ferroelectric orthorhombic HfO₂(100)/Ge₄As₂Te₇(0001) interface | r2SCAN+rVV10 | work of separation: 0.23 J/m² | shortest distance across: 3.03 Å | interface dipole: 0.41 eV